Calculated properties

[TaO(C2H3O2)2(OH)2(H2O)]- in aqueous media, octahedral, singlet, ligand bound by 2 carboxyl O; ligand, in any protonation state: acetate
functional: B3LYP-D4/C-PCM with 12 explicit outer waters
mean bond length from Ta to the ligand's carboxyl O: 2.180 Å
mean bond length from Ta to oxo: 1.788 Å
mean bond length from Ta to hydroxide: 1.957 Å
mean bond length from Ta to water: 2.197 Å
number of hydrogen bonds donated to the outer waters: 2
number of hydrogen bonds accepted from the outer waters: 7